Computed values

formula	space group	system	functional	remark	result
Ag(111) (clean surface)	-	ordered monolayer of the alkyne C8H6 (R-C≡CH → RCC* + ½ H2, R = phenyl), 4.63 molecules per nm², 2 per cell	optB88-vdW on rev-vdW-DF2 geometries	not checked against measurements; noisy by about 0.05 eV	work function of the uncoated surface 4.79 eV
initially bare anatase TiO2(001), after replacing 5.5 O per nm² by 2 Cl each	-	removal of one surface atom as TiCl4(g), 1.28 nm² cell	rev-vdW-DF2//r²SCAN+rVV10	not checked against measurements; a rebuilt layer, which a real surface needn't reach; an upper bound; the starting surface has a lower form	removal energy (at the easiest site found, with any ligands taken from the surface) 0.47 eV
Y- and Nb-codoped o-HfO2 (Pca2₁), Y at 6.25% and Nb at 6.25% of the cation sublattice	-	clamped to the polar phase's (001) plane at +2% biaxial strain, in its own lowest orientation, one quasi-random Hf28Y2Nb2O64 cell	r2SCAN	not checked against measurements	energy relative to the polar Pca21 film -12.3 meV per formula unit
amorphous oxide of In and Zn in the atomic ratio 2:1	-	Zn atom (bonded to 4 O; 3.00 Å from the defect) at interstitial H (charge -1; as H on metal; nearest metals In at 1.9 Å, In at 2.0 Å, Zn at 2.5 Å, Zn at 2.8 Å and In at 3.0 Å)	r2SCAN	not checked against measurements; a learned potential made the glass; usually not the lowest form at this charge; without the cell's charged background, about 0.2 eV higher per unit of positive charge; with the core hole its sign may differ	initial-state Zn 1s binding-energy shift (relative to its element's mean in the defect-free film) 0.16 eV; initial-state Zn 1s binding-energy shift (relative to the same atom without the defect) 0.08 eV
CH3 on the Ru(0001) surface at a p-cymene precoverage of 0.6 molecules nm⁻²	-	1.59 nm² cell, cymene: p-cymene	r²SCAN+rVV10//rev-vdW-DF2	the same calculation in rev-vdW-DF2 missed its lab check on clean surfaces	adsorption energy (negative if bound) -2.34 eV
the reaction Al(CH3CH(CH2)CH3)F2* → Al(CH3CH(CH2)CH3)F* + F* on Al-terminated Ni2Al3(10-11)	-	-	optB88-vdW//rev-vdW-DF2	the same calculation in rev-vdW-DF2 missed its lab check	activation barrier from the adsorbed reactant 0.73 eV; energy of the transition state relative to the gas-phase reactant -1.86 eV
gas-phase protolysis Pt(CH3)Cp(OH)2 + H2O → PtCp(OH)3 + CH4	-	-	ωB97X-D3(BJ)	-	Pt-C distance (reacting bond in the first reactant) 2.04 Å; Pt-C Mayer bond order (reacting bond in the first reactant) 0.93; Hirshfeld charge on the Pt in the first reactant 0.59 e; H-O distance (reacting bond in the second reactant) 0.96 Å; H-O Mayer bond order (reacting bond in the second reactant) 1.00
lone Ti adatom on otherwise adsorbate-free α-Al2O3(0001)	-	-	transition-state theory on r²SCAN+rVV10	this method missed its lab check on barriers	rate per path of hopping in the easiest direction (25 °C) 0.00011 s⁻¹; rate per path of hopping in the easiest direction (100 °C) 0.26 s⁻¹; rate per path of hopping in the easiest direction (250 °C) 1800 s⁻¹; rate per path of hopping in the easiest direction (400 °C) 250000 s⁻¹
lone W adatom on Ti-terminated TiN(111) with nothing else adsorbed	-	-	r²SCAN+rVV10	this method missed its lab check on metal adatoms; the slab's magnetism may be an artefact	adsorption energy from the free atom (negative if bound) -5.404 eV
cubic ZnS (F-43m) with a 1.56% Ga fraction on the Zn sublattice (4.0×10²⁰ cm⁻³)	-	periodic array of neutral dopants, at the undoped r2SCAN lattice, no spin-orbit coupling	LAK on r²SCAN geometries	not checked against measurements	magnetic moment per dopant 1 μB; magnetic moment on Ga 0.34 μB; magnetic moment on Ga's neighbors 0.37 μB
antipolar o-ZrO2 (Pbca) with 3.12% anion-site N doping compensated by V_O on 1.56% of O sites	-	clamped to the polar phase's (001) plane at 0% biaxial strain, in its own lowest orientation, Zr32O61N2 cell	HSE06 on r²SCAN+rVV10 geometries	not checked against measurements	highest filled level relative to the polar Pca21 film's (aligned at the anions) 0.05 eV; lowest empty level relative to the polar Pca21 film's (aligned at the anions) -0.05 eV
gaseous Ti(O)H	-	name: hydridooxotitanium	binary-encounter-Bethe (BEB) theory on Hartree-Fock orbitals with an ωB97M-V threshold	not checked against measurements; its ionization threshold is unsure	total electron-impact ionization cross section at 10 eV 0.0877 Å²; total electron-impact ionization cross section at 12 eV 0.459 Å²; total electron-impact ionization cross section at 15 eV 1.50 Å²; total electron-impact ionization cross section at 20 eV 2.94 Å²; total electron-impact ionization cross section at 30 eV 4.61 Å²; total electron-impact ionization cross section at 50 eV 5.83 Å²
monoclinic HfO2	P21/c	C on O's site next to W on Hf's site, charge +1, spin 1/2, on the O site with 4 Hf at a mean 2.20 Å, about C1 symmetry, nucleus: O with 3 Hf at 2.15 to 2.29 Å and 1 W at 2.25 Å, 2.56 Å from the atom with the most spin	HSE06	this charge is never the stable one	net p spin on the atom (in its PAW sphere) 0.025 electrons
Si-doped m-Hf0.25Zr0.75O2 (P21/c), 6.25 cat% Si	-	stress-free, one quasi-random Zr23Hf7Si2O64 cell	LDA	not checked against measurements; a more distorted form of the stress-free polar phase is lower	energy relative to the polar Pca21 phase -29.6 meV per formula unit
N in a subsurface interstice of the Mo/Si-terminated tetragonal MoSi2(110) slab	-	the most weakly bound atom of an adsorbed layer of 5.6 N atoms/nm² (3 per cell), with the others left on the surface, most stable site up to 2.15 Å deep	RPBE on rescaled rev-vdW-DF2 geometries	the same calculation in rev-vdW-DF2 missed its lab check on pure metals; metastable, as a structure with another adatom moved lies lower	energy relative to N on the surface 1.23 eV
gaseous InBr3(SMe2)	-	name: tribromo(dimethyl sulfide)indium	binary-encounter-Bethe (BEB) theory on G0W0 levels//ωB97X-D3(BJ)	not checked against measurements	electron-impact ionization rate coefficient (Maxwellian electrons, kT = 2 eV) 8.9e-16 m³/s; electron-impact ionization rate coefficient (Maxwellian electrons, kT = 3 eV) 7.1e-15 m³/s; electron-impact ionization rate coefficient (Maxwellian electrons, kT = 5 eV) 4.4e-14 m³/s; electron-impact ionization rate coefficient (Maxwellian electrons, kT = 10 eV) 2.1e-13 m³/s
SiH3(NMe2) adsorbed on GaAs(110), with one OH on each top Ga and one H on each top As	-	coverage 0.74 per nm², intact	RPBE-D3//r²SCAN+rVV10	not checked against measurements; the surface is metastable, as it has a lower form; a bond of the surface opens	adsorption energy (negative if bound) -0.49 eV
amorphous Al2O3 on amorphous InGaZn4O7	-	In atom (bonded to 5 O at 2.07 to 2.25 Å; bonded to the added O; 0.6 Å into the amorphous InGaZn4O7 from the interface) at interstitial O (charge -2; 2.2 Å into the amorphous InGaZn4O7 from the interface) in a stack	PBEsol ΔSCF on HSE06 geometries	atoms' shifts narrowly missed their lab check; one small model of the interface; includes a wider rearrangement of the stack	core-level In 3d binding-energy shift (relative to the same atom without the defect) -0.72 eV; initial-state part of the In 3d shift (relative to the same atom without the defect) -0.78 eV; final-state (screening) part of the In 3d shift (relative to the same atom without the defect) 0.06 eV
amorphous oxide of In and Ga in the atomic ratio 1:2	-	O atom (of a hydroxyl; neighbours Ga at 1.90 Å (which has 4 O), Ga at 2.15 Å (6 O), In at 2.59 Å (5 O); H at 0.986 Å; 0.99 Å from the defect) at interstitial H (charge +1; as a hydroxyl; nearest metals Ga at 2.3 Å, Ga at 2.7 Å, In at 2.7 Å, Ga at 2.8 Å and Ga at 2.9 Å), 1 eV broadening, energy scale calibrated to ZnO's measured peak	LAK with a full core hole on r²SCAN geometries	not checked against measurements; a learned potential made the glass; includes a lasting rearrangement of the glass	peak cross-section of the O K-edge absorption (1st of 4 peaks) 0.81 Mb; peak cross-section of the O K-edge absorption (2nd of 4 peaks) 1.02 Mb; peak cross-section of the O K-edge absorption (3rd of 4 peaks) 1.07 Mb; peak cross-section of the O K-edge absorption (4th of 4 peaks) 1.12 Mb
regular Si-O bond near the interface of SiO2 on relaxed Si0.25Ge0.75(001)	-	0.4 Å into the Si0.25Ge0.75 from interface 1, total charge 0, reaction: Si-O + H2 → Si-H + H-O	HISS + transition-state theory with a kT/h prefactor	one path at one site in one model; the products have a lower arrangement; not checked against measurements	log10 of the zero-point-corrected reverse rate per second (at 125 °C) 1.7; log10 of the zero-point-corrected reverse rate per second (at 400 °C) 6.5
wurtzite gallium(III) nitride	P63mc	cadmium–vacancy complex (Cd(Ga)–V(Ga)), net spin 0 μB at charge 0 and 1 μB at charge -1, in a metastable form at charge -1	HSE06	the same atoms are lower as another defect	mass-weighted displacement ΔQ between the charge states (0/-1) 2.92 amu^½ Å; largest displacement of an atom between the charge states (0/-1) 0.20 Å
diamond (carbon)	-	zirconium on a lattice site (Zr(C)), charge +1, spin 1/2, about Cs symmetry, nucleus: C with 4 C at 1.51 to 1.55 Å, 2.21 Å from the atom with the most spin, mean of 2 alike	r²SCAN on HSE06 geometries	in a test radical the isotropic part was over 25% off the all-electron value	isotropic ¹³C hyperfine coupling a 25.2 MHz; axial ¹³C hyperfine coupling b (A∥ = a + 2b) 4.52 MHz
Ir(111) (clean surface)	-	ordered monolayer of the phosphonic acid C18H39O3P (R-PO(OH)2 → RPO3H* + ½ H2, R = octadecyl), 3.93 molecules per nm², 1 per cell	r²SCAN+rVV10 on rev-vdW-DF2 geometries	not checked against measurements	work function of the uncoated surface 5.64 eV
ZrN	Fm-3m	interstitial Rh	RPBE on r²SCAN geometries	not checked against measurements; it pushes an atom of N off its site	solution energy (against bulk Rh) 7.50 eV